{"compound": "InGaZnO4 (amorphous, quench rate = 3 K/ps)", "system": "O atom (bonded to 2 In and 2 Ga; to 2 In and 1 Ga without the defect; 3.32 Å from the defect) at an O vacancy holding one H (charge -1; as H on metal; the missing O was bonded to 1 In and 2 Ga; nearest metals Ga at 1.6 Å, In at 1.6 Å, Ga at 2.2 Å, In at 3.1 Å and Ga at 3.6 Å)", "method": "r2SCAN", "remark": "not checked against measurements; a learned potential made the glass; metals trap two of the electrons, and in HSE06 such forms are almost never as stable as charge +1; without the cell's charged background, about 0.2 eV higher per unit of positive charge; with the core hole its sign may differ", "initial-state chemical shift of the O 1s binding energy from its mean in the defect-free film [eV]": -0.32, "initial-state oxygen 1s core-electron binding energy minus that of the same atom without the defect [eV]": 0.09}